- anti-aligned PtSe₂ bilayer with a lateral offset midway between those of AbC AcB and AbC BaC stacking, at 8 GPa vertical pressure, sites listed from the bottom up, capitals for anions: r2SCAN+rVV10 (remark: not checked against measurements) energy (enthalpy) relative to AbC AcB stacking 89.49 meV per unit cell, interlayer spacing between the facing atomic planes 2.489 Å